DFT results

Within MACE-MPA-0 (machine-learned potential), Hf3P4Ti (P3m1) is found to have an E_form of -1.25 eV/atom.
Within mBEEF, BaRuAs (P4/nmm) is found to have a calculated band-gap energy of 0.00 eV.